iridium monoboride [P$\bar{6}$m2] by r2SCAN -> average volume per atom 10.8 Å³/atom
In$_3$Te$_2$ [R$\bar{3}$m] by r2SCAN+rVV10 -> average volume per atom 30.3 Å³/atom
ScLiSi [F$\bar{4}$3m] by r2SCAN -> average volume per atom 20.6 Å³/atom
Ta3C2 [R-3m] by r2SCAN -> average volume per atom 12.7 Å³/atom
Zr$_{19}$NiBr$_{19}$ [R$\bar{3}$] by r2SCAN+rVV10 -> average volume per atom 25.0 Å³/atom
beta-ZnOHCl by r2SCAN -> average volume per atom 13.6 Å³/atom
NaLiRh5CuAu4In20 [Cm] by r2SCAN -> average volume per atom 21.1 Å³/atom
Sb$_2$O$_8$STe [P$\bar{1}$] by r2SCAN -> average volume per atom 15.4 Å³/atom
SnSc$_2$Ba$_2$Sb [P4/nmm] by r2SCAN+rVV10 -> average volume per atom 33.2 Å³/atom
Sr$_7$Na$_2$O$_8$ [P$\bar{3}$m1] by r2SCAN+rVV10 -> average volume per atom 16.4 Å³/atom
Pt$_{11}$Ge$_6$ [C222] by r2SCAN -> average volume per atom 17.3 Å³/atom
ZnSr$_2$O$_3$ [C2/c] by HSE06 -> average volume per atom 15.2 Å³/atom
TlIn16Se7S16 [Pmm2] by HSEsol -> average volume per atom 30.0 Å³/atom
Sr$_{19}$O$_{22}$ [P4/mmm] by r2SCAN -> average volume per atom 17.3 Å³/atom
VBO$_4$ [I$\bar{4}$] by r2SCAN+U+rVV10 -> average volume per atom 13.2 Å³/atom
Ru$_2$BaP$_2$ [I4/mmm] by r2SCAN -> average volume per atom 19.9 Å³/atom